DFT results

crystal & symmetry & theory & remark & result \\
\hline
Ga4PAs2Sb & P-42m, tetragonal & PET-OMAD-S (machine-learned potential) & - & bulk modulus 62 GPa \\
ZrNbMo2N4 & Pmm2, orthorhombic & SCAN & doubtful: it includes the strain energy of another functional's geometry & energy of formation -0.98 eV/atom \\